First-principles data

At the DFT-HSE06 level, SrGeSb2O8 (C2/m) (remark: doubtful) shows a hole eff. mass (directional harmonic avg.) of 2.428 m_e.
According to DFT-PBEsol, Sb4Ta2O11 (P-1) (remark: doubtful) has a hole eff. mass (directional harmonic avg.) of 3.093 m_e.
At the r2SCAN+rVV10 level, Be2Mg3Se2Te3 (R3m) ((0001) plane strained biaxially by +1%) shows a hole eff. mass (directional harmonic avg.) of 0.495 m_e, a total energy per atom referenced to zero strain of 1.406 meV atom⁻¹ and an average in-plane stress (σ_xx + σ_yy)/2 (tensile > 0) of 0.882 GPa.
At the DFT-r2SCAN level, Pb2Mg2SSe3 (P4mm) (under 4.5 GPa) shows a hole eff. mass (directional harmonic avg.) of 0.330 m_e.
At the DFT-r2SCAN level, BaRa2Sc3Si3H3 (R3) (remark: doubtful) shows a hole eff. mass (directional harmonic avg.) of 1.178 m_e.
According to DFT-PBEsol, Mg2CdZnS4 (Cm) (Cm order) has a hole eff. mass (directional harmonic avg.) of 0.477 m_e.
At the SOGGA11 level, Cd4GeSiO8 (P2/m) (constrained to the Cd4SnSiO8 lattice) (remark: doubtful) shows a hole eff. mass (directional harmonic avg.) of 5.524 m_e.
At the DFT-PBEsol level, BaTiO3 (barium titanate) (P21/m) shows a hole eff. mass (directional harmonic avg.) of 1.650 m_e.
At the DFT-r2SCAN level, Al4ZrGeS10 (Amm2) shows a hole eff. mass (directional harmonic avg.) of 0.561 m_e.
According to DFT-PBEsol, anticotunnite lithium oxide ((100) plane strained biaxially by +3%) has a hole eff. mass (directional harmonic avg.) of 1.514 m_e, a total energy per atom referenced to zero strain of 5.634 meV atom⁻¹ and an average in-plane stress (σ_xx + σ_yy)/2 (tensile > 0) of 4.266 GPa.
According to DFT-PBEsol, MgGa2O4 (magnesium gallate) (Pnma) (remark: doubtful) has a hole eff. mass (directional harmonic avg.) of 5.141 m_e.
According to LMBJ, HfSn2S6 (C2/m) has a hole eff. mass (directional harmonic avg.) of 0.950 m_e.
At the DFT-r2SCAN level, Ca4SrTe5 (R-3m) shows a hole eff. mass (directional harmonic avg.) of 0.357 m_e.
At the DFT-r2SCAN level, Ta2MoO8 (Cmm2) (under 5 GPa) shows a hole eff. mass (directional harmonic avg.) of 2.338 m_e.
At the r2SCAN+D3(BJ) level, C4H8N2O2Se (P-1) (ε_[010] = -1.5%, uniaxial) (remark: doubtful) shows a hole eff. mass (directional harmonic avg.) of 3.549 m_e.
At the rev-vdW-DF2 level, H3Se2 (P1) (at 4 GPa) shows a hole eff. mass (directional harmonic avg.) of 0.716 m_e.
According to rev-vdW-DF2, TlNbOBr4 (C2) has a hole eff. mass (directional harmonic avg.) of 0.574 m_e.
At the WC level, SrYCuS2Se (Cmcm) shows a hole eff. mass (directional harmonic avg.) of 0.546 m_e.
According to rSCAN, CrGaB2O6 (R-3) (ε_[0001] = +2.25%, uniaxial) (remark: doubtful) has a hole eff. mass (directional harmonic avg.) of 3.372 m_e.
At the DFT-PBEsol level, BaLaAlO4 (Imma) shows a hole eff. mass (directional harmonic avg.) of 1.512 m_e.
At the AM05 level, InAlPAs (Pmm2) (at 6 GPa) shows a hole eff. mass (directional harmonic avg.) of 0.223 m_e.
According to GLLB-SC, orthorhombic tridymite (silica) (C2221) (under +1.8% shear between [001] and [100]) (remark: doubtful) has a hole eff. mass (directional harmonic avg.) of 2.908 m_e.
According to DFT-PBEsol, CdAl4SbAs3Se (Pm) ((100) plane strained biaxially by +0.75%) has a hole eff. mass (directional harmonic avg.) of 0.264 m_e, a total energy per atom referenced to zero strain of 1.074 meV atom⁻¹ and an average in-plane stress (σ_xx + σ_yy)/2 (tensile > 0) of 0.957 GPa.
At the DFT-PBEsol level, wurtzite ZnTe (P63mc) shows a hole eff. mass (directional harmonic avg.) of 0.228 m_e. In the lab, ZnTe (zincblende, F-43m) shows a hole mass of 0.68 m_e (300 K).
According to DFT-r2SCAN, BaGaBO4 (Pnma) (on the lattice of PbGaBO4) has a hole eff. mass (directional harmonic avg.) of 2.341 m_e.
At the DFT (LDA) level, GaNbO4 (gallium niobate) (C2/m) (ε_[100] = +1.5%, uniaxial) (remark: doubtful) shows a hole eff. mass (directional harmonic avg.) of 2.748 m_e.
According to DFT-PBEsol, WMoO6 (R3m) (remark: doubtful) has a hole eff. mass (directional harmonic avg.) of 1.713 m_e.
At the LAK level, guanajuatite (bismuth selenide) ((001) plane strained biaxially by +1.5%) shows a hole eff. mass (directional harmonic avg.) of 0.616 m_e. In the lab, unstrained Bi2Se3 (R-3m) shows a hole mass of 0.12 m_e.
At the DFT-r2SCAN level, AgC2N3 (silver dicyanamide) (Pnma) shows a hole eff. mass (directional harmonic avg.) of 1.223 m_e.
According to DFT-r2SCAN, Au2CO3 (P21/m) has a hole eff. mass (directional harmonic avg.) of 1.130 m_e.
According to DFT-r2SCAN, RbTlAg2Te2 (P-3m1) has a hole eff. mass (directional harmonic avg.) of 0.428 m_e.
At the DFT (LDA) level, C8H8N18O8 (P-1) (+2% biaxial strain in the (001) plane) shows a hole eff. mass (directional harmonic avg.) of 5.601 m_e.